Q: What does optB88-vdW give for AlCNb2 (R3m, No. 160) (remark: doubtful: it includes the strain energy of another functional's geometry)?
A: The E_form is -0.6 eV atom⁻¹.

Task: estimate the MACE-MPA-0 (machine-learned potential) result for CoInSb (F-43m, No. 216).
Answer: E_form 0.0 eV atom⁻¹

Q: What does r2SCAN meta-GGA give for Al3NbRhRu3 (Amm2, No. 38)?
A: The E_form is -0.8 eV atom⁻¹.

Task: estimate the AM05 result for Al3Ga3P4Sb2 (Pmm2, No. 25) (remark: doubtful: it includes the strain energy of another functional's geometry).
Answer: E_form -0.3 eV atom⁻¹

Q: What does PET-OMat-S (machine-learned potential) give for Si3Sn2 (Cm, No. 8)?
A: The E_form is 0.1 eV atom⁻¹.

Q: What does RPA@r²SCAN give for Li2SiZn (F-43m, No. 216)?
A: The E_form is -0.3 eV atom⁻¹.

Task: estimate the r²SCAN+rVV10 result for SSe3Sn2 (P-3m1, No. 164).
Answer: E_form -0.5 eV atom⁻¹

Task: estimate the r2SCAN meta-GGA result for CoLi2O2S2Sr2 (I4/mmm, No. 139) (remark: doubtful: the cell isn't fully relaxed).
Answer: E_form -2.0 eV atom⁻¹